Simulation summary

Task: estimate the r2SCAN+rVV10 result for the CdIn5S8(211) surface (F-43m).
Answer: surface energy 0.5 J/m²

Q: What does r2SCAN give for the (101) surface of AgMg2AlS4 (I-42m) (remark: may be polar)?
A: The surface energy is 0.9 J/m².

Q: What does r2SCAN give for the Ni3Si2(011) surface (Pmmn) (without spin polarization)?
A: The surface energy is 1.8 J/m².

Task: estimate the r2SCAN result for the (121) surface of SrZrO3 (Pnma).
Answer: surface energy 1.3 J/m²